DFT results

* Pd5AuSn4 (Immm): MACE-MPA-0 (machine-learned potential) formation energy -0.42 eV/atom
* Ti₂Ta₂Ru₂Co₃Ni₃ (Cm): MACE-MPA-0 (machine-learned potential) formation energy -0.27 eV/atom
* XeF₂ (Fm3̄m): PET-MAD-S 1.6 (machine-learned potential) (remark: doubtful: it includes the strain energy of another functional's geometry) formation energy 0.29 eV/atom; vs observed: XeF2 (solid, I4/mmm): formation enthalpy = -0.5624 eV/atom (298.15 K)
* Sc₂Ag (I4/mmm): r²SCAN formation energy -0.15 eV/atom
* Ni2N (P42/mnm): OFR2 (remark: doubtful: it includes the strain energy of another functional's geometry) formation energy 0.11 eV/atom
* SrCaPt₆Al₄ (P6/mmm): PET-MAD-S 1.6 (machine-learned potential) formation energy -1.11 eV/atom
* PbZn₂SnSe₄ (Pmmm): PET-OMat-S (machine-learned potential) formation energy -0.34 eV/atom
* BeMg4Te5 (I-4): PBEsol formation energy -0.71 eV/atom
* Ta₂Sn₃Te₁₀ (P3̄m1): LDA (remark: doubtful: it includes the strain energy of another functional's geometry) formation energy -0.11 eV/atom
* Li2CaAsP (Fmm2), Fmm2 order: HSE06 (remark: doubtful: it includes the strain energy of another functional's geometry) formation energy -0.90 eV/atom
* Mn₂CrGeS₆ (R3): HSE06 (remark: doubtful: it includes the strain energy of another functional's geometry) formation energy -0.64 eV/atom
* ordered Si₀.₅Ge₀.₅ (R3m): LDA (remark: doubtful: it includes the strain energy of another functional's geometry) formation energy 0.01 eV/atom
* LaY2Co2B2N3 (I4/mmm): r²SCAN (remark: doubtful: it includes the strain energy of another functional's geometry) formation energy -1.23 eV/atom
* V3Mo5 (Im-3m): HSE06 (remark: doubtful: it includes the strain energy of another functional's geometry) formation energy -0.14 eV/atom
* C₄H₄I₂HgN₂ (C2/c): MACE-MPA-0 (machine-learned potential) (remark: doubtful: it includes the strain energy of another functional's geometry) formation energy -0.07 eV/atom
* Zr4PbC2Se (P-6m2): r²SCAN+SOC (remark: doubtful: it includes the strain energy of another functional's geometry) formation energy -1.13 eV/atom
* YSc₂S₃ (P3̄m1): LAK (remark: doubtful: it includes the strain energy of another functional's geometry) formation energy -2.05 eV/atom
* SnVPt₂Se₈ (P2/m): LDA (remark: doubtful: it includes the strain energy of another functional's geometry) formation energy -0.39 eV/atom
* MoPdGe₂Si₂ (R3̄m): r²SCAN formation energy 0.08 eV/atom
* Re3Pb (P4mm): mBEEF (remark: doubtful: it includes the strain energy of another functional's geometry) formation energy 1.05 eV/atom
* Nb₄Ti₄Ru₄Al₃Ga (P4̄3m): PET-OMat-S (machine-learned potential) formation energy -0.34 eV/atom
* Hf₃N₄ (C2/m): PET-MAD-S 1.6 (machine-learned potential) formation energy -1.93 eV/atom
* TiNb₃S₆Se₂ (R3̄m): r²SCAN formation energy -1.19 eV/atom
* AuRh7 (Fm-3m): PET-MAD-S 1.6 (machine-learned potential) formation energy 0.07 eV/atom
* BaBiF₆ (C2/m): LDA formation energy -3.13 eV/atom
* Fe₃Co₂PdNi₆ (Pm): SCAN (remark: doubtful: it includes the strain energy of another functional's geometry) formation energy -0.07 eV/atom
* Pd₃Au₂Ga₂ (C2/m): PBEsol formation energy -0.40 eV/atom
* Li₂MgSiS₂Te₂ (C2): WC formation energy -0.88 eV/atom
* CuAsSe₄ (I4̄): PBEsol formation energy 0.15 eV/atom
* Cr₃Pb₃STe₅ (Cm): PET-OMat-S (machine-learned potential) formation energy -0.16 eV/atom
* HfMn₃Zn₈ (P3m1): r²SCAN formation energy -0.12 eV/atom
* TiRuNi₃Co₃ (Amm2): OFR2 (remark: doubtful: it includes the strain energy of another functional's geometry) formation energy 0.01 eV/atom